Task: estimate the PBEsol (partly with r²SCAN force constants) + T-matrix and Boltzmann transport result for substitutional F in cubic diamond (C) (1 × 10²⁰ cm⁻³ neutral defects, each with 1 unpaired spin) (remark: the same calculation in r2SCAN missed its lab check; leaves out scattering by the defect's spin or reorientation; from a small supercell, whose images affect the defect strongly).
Answer: avg. phonon-defect scattering rate (ΔM only, f = 4 THz) 0.016 ns⁻¹, avg. phonon-defect scattering rate (ΔM only, f = 6 THz) 0.088 ns⁻¹, avg. phonon-defect scattering rate (ΔM only, f = 8 THz) 0.32 ns⁻¹, avg. phonon-defect scattering rate (ΔM only, f = 12 THz) 2.6 ns⁻¹, avg. phonon-defect scattering rate (ΔM only, f = 16 THz) 17 ns⁻¹ and avg. phonon-defect scattering rate (ΔM only, f = 24 THz) 24 ns⁻¹

Task: estimate the r²SCAN+rVV10 result for one Cl2 molecule in densified amorphous SiO2 (at one cell's bottleneck, in a ring of 8 Si and 8 O atoms, centred 2.12 Å from the nearest atom of the undisturbed glass, closest contact Cl to O 2.65 Å) (remark: not checked against measurements; the glass is a bond-switching model; for the intact gas, which may also react with the glass; a lower path may be missing).
Answer: bottleneck energy of the easiest permeation path through the glass, relative to the permeant in vacuum 3.58 eV, diffusion barrier (highest point on the lowest-barrier path through the glass, relative to the lowest-energy site) 3.28 eV and zero-point energy correction to the permeation barrier 0.06 eV

Task: estimate the scalar-relativistic r²SCAN result for an isolated neutral O–K atom pair (lowest-energy electronic solution found, vs. two non-interacting atoms) (remark: not checked against measurements).
Answer: E_int at R = 0.8 Å 74.12 eV, E_int at R = 0.9 Å 42.28 eV, E_int at R = 1 Å 24.63 eV, E_int at R = 1.1 Å 14.67 eV, E_int at R = 1.2 Å 8.854 eV and E_int at R = 1.3 Å 5.200 eV

Task: estimate the r²SCAN+rVV10 result for the reaction O-H* + MoCl5 → O-MoCl4* + HCl on TiN(111) covered by a complete O layer continuing the N sublattice, with H on one third of the O atoms (0.93 nm² supercell).
Answer: length of the Mo-O bond created by the reaction, measured in the product 2.01 Å

Task: estimate the HSE06 on r²SCAN geometries result for a Ga atom (neighbours O at 1.82, 1.93, 1.95, 1.99 and 2.02 Å; nearest metal Zn at 2.82 Å; 6.59 Å from the defect) at interstitial H (charge 0; as H on metal; nearest metals Ga at 1.8 Å, In at 2.0 Å, Zn at 2.4 Å, In at 2.5 Å and Ga at 2.8 Å) in amorphous phase of In-Ga-Zn-O with 3:2:1 cation stoichiometry (remark: a learned potential made the glass; the structure isn't a minimum in HSE06; this form is never the stable one in HSE06).
Answer: s-orbital spin population in the atom's PAW sphere -0.002 electrons, atomic p spin population (PAW sphere) -0.003 electrons and atomic d spin population ρd within the PAW radius 0.000 electrons

Task: estimate the ωB97M-V//r²SCAN+rVV10 result for NH3 adsorbed on bare Cu2O(111) (coverage 0.81 per nm², intact).
Answer: E_slab+ads − E_slab − E_ads,free -1.79 eV

Task: estimate the r²SCAN+rVV10 result for HfO2:(Al,Ta) in the polar Pca2₁ phase, on 6.25% and 6.25% of cation sites respectively (stress-free, Hf28Al2Ta2O64 SQS supercell, one configuration).
Answer: density 10.214 g/cm^3 and effective polar phonon frequency 306 cm⁻¹

Q: What does rev-vdW-DF2 give for (CH3)3CN-covered Mo(110) (surface cell area 1.75 nm²)?
A: The φ (coverage 4.0 nm⁻²) is 3.14 eV and the average Bader charge per adsorbate at a coverage of 4.0 nm⁻² is -0.98 e.

Task: estimate the ωB97X-D3(BJ) result for the gas-phase reaction CH3CH2SH + cyclo[CH2SiH2CH2SiH2] → CH3CH2SSiH2CH2SiH2CH3 (second reactant: a molecular model of a carbosilane ring of two Si; surface modeled: a low-k organosilicate).
Answer: ΔrS(298 K, 1 bar) -155.1 J/(mol K) and reaction zero-point energy change ΔE_ZPE 12.9 kJ mol⁻¹

Task: estimate the PBEsol + Boltzmann transport with a constant mean free path result for K2Cu5Te5 in Cmcm (r2SCAN structure, axes a < b < c) (remark: not checked against measurements; without dispersion, so weakly bound layers or chains may lie too far apart).
Answer: Δρ⊥/ρ0 (orbital, averaged over three axes, Bλ = 100 T·nm) 4.3 %, Δρ⊥/ρ0 (orbital, averaged over three axes, Bλ = 1000 T·nm) 68 %, longitudinal orbital MR ratio [ρ(B) − ρ(0)]/ρ(0) at Bℓ = 100 T nm, three-axis mean 3.3 % and longitudinal orbital MR ratio [ρ(B) − ρ(0)]/ρ(0) at Bℓ = 1000 T nm, three-axis mean 17 %

Q: What does HSE06 (relaxed in HSE06) give for V_O in amorphous In-Ga-Zn-O (In:Ga:Zn = 1:3:2 at. ratio) (N = 168 atoms, sample 5, EF − E_CBM = 0, with respect to ½O2) (remark: a learned potential made the glass; not checked against measurements)?
A: The ΔEf(min) + ΔEm(long-range) for charge state +2 is 4.56 eV.

Task: estimate the LAK on r²SCAN geometries result for an O atom (bonded to 3 Ga; 3.23 Å from the defect) at interstitial H (charge +1; as a hydroxyl; nearest metals Ga at 2.2 Å, Ga at 2.3 Å, Ga at 2.6 Å, Ga at 2.9 Å and Ga at 2.9 Å) in amorphous Ga2O3 (remark: such values missed their lab check; a learned potential made the glass; includes a lasting rearrangement of the glass).
Answer: ¹⁷O quadrupolar coupling constant C_Q 5.86 MHz

Q: What does PBE0-D3(BJ)//ωB97X-D3(BJ) give for the gas-phase dissociative ionization e⁻ + AlMe(vinyl) → AlMe + C2H3⁺ + 2 e⁻ (remark: not checked against measurements)?
A: The 0 K thermochemical threshold energy is 11.01 eV.

Q: What does r²SCAN+rVV10 give for the etch step (*Si)2(*SiH)SiH + Cl2(g) → (*Si)(*SiH)SiHCl + *SiCl (Cl2 breaking the Si-Si back bond) on Si(100) 2×1 with both atoms of every dimer bearing one H (1.18 nm² surface cell) (remark: not checked against measurements)?
A: The pre-reaction adsorption energy, negative for a bound state is -0.26 eV.

Q: What does RPBE + defect scattering theory give for Ti on Rh's site in Rh in Fm-3m?
A: The dilute-limit defect resistivity per at.% is 2.59 μΩ cm per at.%.

Q: What does r²SCAN+rVV10 with HSE06 band edges + a polaron self-interaction correction give for a Gd substitutional on Ge in cristobalite-like GeSe2 in #122 (remark: not converged with the cell's size; a charge may not be stable; this method missed its lab check on levels)?
A: The ZPL of the conduction-band-to-defect transition (initial charge state 0) is 1.78 eV, the relaxation energy for electron capture in charge state 0 is 0.51 eV, the average phonon energy ⟨ħω⟩ for electron trapping at a defect of charge 0 is 21 meV, the classical energy barrier to non-radiative electron capture by the defect in charge state 0 is 0.79 eV and the photoluminescence linewidth at 300 K for recombination of a conduction-band electron with the defect in charge state 0 is 0.39 eV.

Q: What does DFT (r2SCAN) give for a Ga atom (bonded to 4 O; 3.45 Å from the defect) at interstitial H (charge -1; as H on metal; nearest metals Ga at 1.6 Å, In at 2.5 Å, Ga at 3.0 Å, Ga at 3.2 Å and Ga at 3.5 Å) in amorphous indium-gallium oxide (1:5 In:Ga) (remark: not checked against measurements; a learned potential made the glass; usually not the lowest form at this charge; without the cell's charged background, about 0.2 eV higher per unit of positive charge; with the core hole its sign may differ)?
A: The initial-state contribution to the Ga 1s binding energy shift from the average over Ga atoms in the defect-free film is -0.06 eV and the initial-state Ga 1s core-level binding energy shift relative to the same atom in the defect-free structure is -0.10 eV.

Q: What does rev-vdW-DF2 give for the reaction CH3CHC* → CH2CHC* + H* on Ru(10-15) (remark: not checked against measurements)?
A: The ΔrE for separately adsorbed species is -0.57 eV.

Q: What does DFT (PBEsol) give for interstitial H at the coincidence interface of B20 CoSi(001) with bcc Ta(110) (area per solute 1.15 nm², surface cell ratio 6:15, relative rotation 1°, residual Ta strain 2.7% / -3.2%) (remark: not checked against measurements; an idealized interface, with no sites tried inside the Ta; the interface was relaxed in a higher electronic state)?
A: The E_seg at the most stable site, relative to a bulk CoSi interstitial site (negative = bound) is -1.21 eV.

Task: estimate the r²SCAN ΔSCF on r²SCAN+rVV10 geometries result for a Si atom (bonded to 3 C and N) of intact adsorbed SiMe3(NMe2) on bare CoSi2(111), ending in a Si-Co-Si trilayer (coverage 0.91 per nm²) (remark: not checked against measurements).
Answer: initial-state part of the Si 2p3/2 shift (relative to Si bonded to N and 3 C in gaseous SiMe3(NMe2), after adding the adsorbate-free surface's work function) 2.26 eV

Task: estimate the rev-vdW-DF2//r²SCAN+rVV10 result for the reaction In(OCH3)2* + F* + Si(CH3)3(OCH3)(g) → In(OCH3)3* + SiF(CH3)3(g) at a top In atom (originally bonded to 3 O and 3 F) on fluorinated bixbyite In2O3(111), with 3.4 F per nm² (1.78 nm² cell) (remark: not checked against measurements).
Answer: reaction energy of ligand uptake -0.37 eV

Q: What does a collision-limit estimate on r²SCAN-D4//PBE0-D3(BJ) with Lindemann falloff give for the gas-phase reaction Ru(EtCp)(dmpd) → Ru(cyclo[C(CH2)CHCHCHCH])(dmpd) + CH3 (dmpd: 2,4-dimethylpentadienyl) (remark: not checked against measurements)?
A: The upper-limit log10 k (k in s⁻¹) at 300 °C with 100 Pa of N2 as bath gas is -7.6.

Q: What does hybrid DFT (HSE06) give for a Ga substitutional on Al in AlSb in #216 (uncharged)?
A: The Ga self-force constant (same in all directions) is 8.0 eV/Å².

Q: What does PBEsol + non-self-consistent spin-orbit coupling on rescaled r²SCAN geometries give for RhSi in #198 (remark: not checked against measurements)?
A: The bulk ballistic G/A along [10-1] (T = 300 K) is 0.0990 ×10¹⁵ S/m².